Calculated properties

compound	symmetry	method	result
Fe3Al4 intermetallic	I4/mmm	r²SCAN	crystal density 5.14 g/cm^3; decomposition energy (negative if stable) 55 meV per atom; crystal binding energy relative to isolated atoms 4.25 eV per atom; N(EF) 0.38 per eV per atom
TiMo5 intermetallic	C2/m	r²SCAN	crystal density 9.36 g/cm^3; decomposition energy (negative if stable) 2 meV per atom; crystal binding energy relative to isolated atoms 5.59 eV per atom; N(EF) 0.53 per eV per atom
cerium indium germanide Ce2InGe2	P4/mbm	r²SCAN	crystal density 7.15 g/cm^3; decomposition energy (negative if stable) -2 meV per atom; crystal binding energy relative to isolated atoms 4.41 eV per atom; N(EF) 0.56 per eV per atom
cadmium beryllium sulfide CdBe2S3	Fdd2	r2SCAN+rVV10	crystal density 3.62 g/cm^3; decomposition energy (negative if stable) 59 meV per atom; crystal binding energy relative to isolated atoms 4.08 eV per atom
Cd2SiP4O14	C2/c	r²SCAN	crystal density 3.65 g/cm^3; decomposition energy (negative if stable) 4 meV per atom; crystal binding energy relative to isolated atoms 5.17 eV per atom
Sn15Ca16AsO48	P-1	r2SCANh	crystal density 5.55 g/cm^3; decomposition energy (negative if stable) 30 meV per atom
Rb7Na4PbCe4F24	P2	r2SCAN+U	crystal density 4.32 g/cm^3; decomposition energy (negative if stable) 73 meV per atom
Ag2GeTeS2	Cc	r2SCAN+rVV10	crystal density 5.42 g/cm^3; decomposition energy (negative if stable) 58 meV per atom; crystal binding energy relative to isolated atoms 3.36 eV per atom
Sn2Cd2AsP3	C2	r²SCAN	crystal density 5.00 g/cm^3; decomposition energy (negative if stable) 2 meV per atom; crystal binding energy relative to isolated atoms 2.89 eV per atom
PrCuAs2	P4/nmm	r2SCAN+rVV10	crystal density 7.33 g/cm^3; decomposition energy (negative if stable) -30 meV per atom; N(EF) 0.21 per eV per atom
SbTe2	C2/m	optB86b-vdW	crystal density 6.24 g/cm^3
Tm2C2Te	C2/c	r²SCAN	crystal density 8.49 g/cm^3; decomposition energy (negative if stable) 2 meV per atom; N(EF) 0.19 per eV per atom
sodium platinum selenide NaPt2Se3	P-3m1	r2SCAN+rVV10	crystal density 8.11 g/cm^3; decomposition energy (negative if stable) -10 meV per atom; crystal binding energy relative to isolated atoms 4.22 eV per atom
MnIr3 intermetallic	P63/mmc	r²SCAN	crystal density 18.88 g/cm^3; decomposition energy (negative if stable) 54 meV per atom; crystal binding energy relative to isolated atoms 6.35 eV per atom; N(EF) 0.95 per eV per atom
Nb2MoO6	P42/mnm	r2SCAN+rVV10	crystal density 6.00 g/cm^3; decomposition energy (negative if stable) 44 meV per atom; crystal binding energy relative to isolated atoms 6.67 eV per atom
MoPt5	C2/m	r²SCAN	crystal density 19.50 g/cm^3; decomposition energy (negative if stable) 46 meV per atom; crystal binding energy relative to isolated atoms 5.87 eV per atom; N(EF) 1.12 per eV per atom
cesium yttrium mercury telluride CsYHgTe3	Cmcm	r2SCAN+rVV10	crystal density 6.06 g/cm^3; decomposition energy (negative if stable) -25 meV per atom; crystal binding energy relative to isolated atoms 3.41 eV per atom
L12 YPt3	Pm-3m	r²SCAN	crystal density 16.28 g/cm^3; decomposition energy (negative if stable) -60 meV per atom; crystal binding energy relative to isolated atoms 6.35 eV per atom; N(EF) 0.72 per eV per atom
Ta3CoAl2C	Fd-3m	r²SCAN	crystal density 11.56 g/cm^3; decomposition energy (negative if stable) -44 meV per atom; crystal binding energy relative to isolated atoms 6.81 eV per atom; N(EF) 0.38 per eV per atom
strontium bismuth oxide SrBi2O6	P-31m	r2SCAN+rVV10	crystal density 7.03 g/cm^3; decomposition energy (negative if stable) 34 meV per atom; crystal binding energy relative to isolated atoms 4.23 eV per atom
HfTa3Ga2 intermetallic	P4/mmm	r²SCAN	crystal density 13.63 g/cm^3; decomposition energy (negative if stable) 111 meV per atom; crystal binding energy relative to isolated atoms 6.25 eV per atom; N(EF) 0.37 per eV per atom
Ca2Mg2Ga15 intermetallic	R-3m	r²SCAN	crystal density 5.34 g/cm^3; crystal binding energy relative to isolated atoms 2.79 eV per atom; N(EF) 0.322 per eV per atom
AgSi23O48	P1	r²SCAN	crystal density 1.50 g/cm^3; decomposition energy (negative if stable) 88 meV per atom; crystal binding energy relative to isolated atoms 6.24 eV per atom
calcium tantalum niobium oxide CaTa3NbO11	P6322	r²SCAN	crystal density 6.86 g/cm^3; decomposition energy (negative if stable) 3 meV per atom; crystal binding energy relative to isolated atoms 7.14 eV per atom
Al2SrSb2O7	R32	r2SCAN+rVV10	crystal density 4.33 g/cm^3; decomposition energy (negative if stable) 46 meV per atom; crystal binding energy relative to isolated atoms 5.48 eV per atom
actinium palladium silicide AcPdSi	P63/mmc	r²SCAN	crystal density 8.26 g/cm^3; decomposition energy (negative if stable) -26 meV per atom; crystal binding energy relative to isolated atoms 5.02 eV per atom; N(EF) 0.67 per eV per atom
dimanganese arsenide	P4/nmm	r²SCAN	crystal density 6.52 g/cm^3; decomposition energy (negative if stable) -2 meV per atom; crystal binding energy relative to isolated atoms 3.47 eV per atom; N(EF) 0.42 per eV per atom
Zr2ZnAl3 intermetallic	R-3m	r²SCAN	crystal density 5.27 g/cm^3; decomposition energy (negative if stable) -20 meV per atom; crystal binding energy relative to isolated atoms 4.52 eV per atom; N(EF) 0.42 per eV per atom
titanium vanadium oxide Ti2VO5	Cmcm	r2SCAN+U	crystal density 4.05 g/cm^3; decomposition energy (negative if stable) 31 meV per atom; N(EF) 0.13 per eV per atom
Ti2TcFe intermetallic	Fm-3m	r²SCAN	crystal density 7.43 g/cm^3; decomposition energy (negative if stable) 6 meV per atom; crystal binding energy relative to isolated atoms 5.45 eV per atom; N(EF) 0.47 per eV per atom
Ho4Ni10In21 intermetallic	C2/m	r²SCAN	crystal density 9.05 g/cm^3; decomposition energy (negative if stable) 20 meV per atom; N(EF) 0.32 per eV per atom
ZrCuSiAs-type ZnLaAsO	-	r²SCAN	crystal density 6.43 g/cm^3; decomposition energy (negative if stable) -130 meV per atom; crystal binding energy relative to isolated atoms 4.86 eV per atom